Computed values

TaVNb2O10 (space group Cm), at 10 GPa
functional: PBEsol
mean electron mass: 0.70 m_e